Calculated properties

| formula | space group | case | method | typical nearest-neighbour Ru–Ru separation [Å] | typical nearest-neighbor distance from Ru to W [Å] | typical nearest-neighbour W–W separation [Å] |
|---|---|---|---|---|---|---|
| W | Im-3m | randomly placed Ru atoms on W sites, 3.0 per 100 lattice sites | PBEsol | 5.32 | 2.72 | 2.71 |